First-principles data

MgLiKSe2 (I-4m2)
functional: HSE06
net magnetic moment: 0.00 μB per atom